DFT results

With r²SCAN, we obtain for BaTa₂As₂O₁₁ (space group R3̄m, rhombohedral) a heat of formation of -2.4 eV per atom.
With r²SCAN, we obtain for Mn₂₃C₆ (space group Fm3̄m, cubic) (remark: doubtful: it includes the strain energy of another functional's geometry) a heat of formation of 0.1 eV per atom.
With SevenNet-0 (machine-learned potential), we obtain for Au4In3SbO8 (space group R-3m) a heat of formation of -0.9 eV per atom.
With PBEsol, we obtain for ordered Sn₀.₅GeSi₁.₅C (space group Pm, monoclinic) a heat of formation of 0.6 eV per atom.
Calculations on SrPtAs₂ (space group Cmcm, orthorhombic) with BEEF-vdW (remark: doubtful: it includes the strain energy of another functional's geometry) yield a heat of formation of -0.8 eV per atom.
Calculations on Rb₂BaCd₂S₄ (space group C2/m, monoclinic) with PBEsol yield a heat of formation of -1.2 eV per atom.
Calculations on Ti₂VSn₂S₁₀ (space group C2/m, monoclinic) with LDA (remark: doubtful: it includes the strain energy of another functional's geometry) yield a heat of formation of -1.0 eV per atom.
With PBEsol, we obtain for Yb₂AgAuIn₄ (space group Amm2, orthorhombic) (remark: doubtful: two programs disagree under PBEsol) a heat of formation of -0.5 eV per atom.
Calculations on Ge₂Si₇C₃ (space group Cm, monoclinic) with vdW-DF2 (remark: doubtful: it includes the strain energy of another functional's geometry) yield a heat of formation of 0.3 eV per atom.
Calculations on BiInTeS₂ (space group Pm, monoclinic) with r2SCAN+D3(BJ) yield a heat of formation of -0.5 eV per atom.
With r2SCAN+SOC, we obtain for Au₂Ag₃ (space group R3̄m, rhombohedral) a heat of formation of 0.0 eV per atom.
Calculations on CaMg2Hg3O6 (space group C2/m) with LDA (remark: doubtful: it includes the strain energy of another functional's geometry) yield a heat of formation of -1.9 eV per atom.
With optB88-vdW, we obtain for Nb₂RuAl₃ (space group P6₃/mmc, hexagonal) (remark: doubtful: it includes the strain energy of another functional's geometry) a heat of formation of -0.4 eV per atom.
With r2SCAN+rVV10, we obtain for W₃Cr₂ (space group P4/mmm, tetragonal) (remark: doubtful: it includes the strain energy of another functional's geometry) a heat of formation of 0.1 eV per atom.
With PBEsol, we obtain for FeAl₆Si₂ (space group P6̄2m, hexagonal) a heat of formation of -0.1 eV per atom.
Calculations on Y₃Sc₂AlIn₂N₈ (space group P2/m, monoclinic) with PBEsol yield a heat of formation of -1.3 eV per atom.